First-principles data

1. Ge3C5 in P1: DFT-PBEsol (remark: without LO-TO splitting) top zone-centre optical mode 1393 cm^-1
2. SnGeSe4 in P-42c: DFT-PBEsol (remark: without LO-TO splitting) top zone-centre optical mode 301 cm^-1
3. AlCoRu in Cmcm, No. 63: PET-OMat-S (machine-learned potential) (remark: without LO-TO splitting) top zone-centre optical mode 397 cm^-1
4. CuPt2Zn in Cmmm, No. 65: DFT-HSE06 (remark: without LO-TO splitting) top zone-centre optical mode 227 cm^-1
5. Ge3SSe2Y6 in C2/m, No. 12, +0.75% (001) biaxial strain: SevenNet-l3i5 (machine-learned potential) (remark: without LO-TO splitting) top zone-centre optical mode 193 cm^-1
6. NbPd2Al in P4/mmm: HISS (remark: without LO-TO splitting) top zone-centre optical mode 308 cm^-1
7. chalcopyrite GeSb2Zn: PET-OMAD-S (machine-learned potential) (remark: without LO-TO splitting) top zone-centre optical mode 221 cm^-1
8. ordered Sn0.125Ge0.625Si0.25 in Cmm2, No. 35, +1.5% (001) biaxial strain: GFN1-xTB (tight binding) (remark: without LO-TO splitting) top zone-centre optical mode 327 cm^-1